When the recoil ejection of AlCl from the surface of initially bare α-Al2O3(0001), then modified (O replaced by 2 Cl: 5.1 per nm²) (kick along the outward normal to the group fragment of 1 Al and 1 Cl as a whole with ligands that it shared with its neighbours, which has 2 Al-O, 2 Al-Cl and 1 Cl-Al bonds to the surface and whose Al lies 4.32 Å below the highest atom, 1.37 nm² cell at 0 K) is calculated with r2SCAN molecular dynamics (remark: not checked against measurements; may be off, as the trajectory didn't conserve energy well), the outward kinetic energy left to the AlCl3 once it has escaped (estimated after a recoil of 9.972 eV) is 0.47 eV.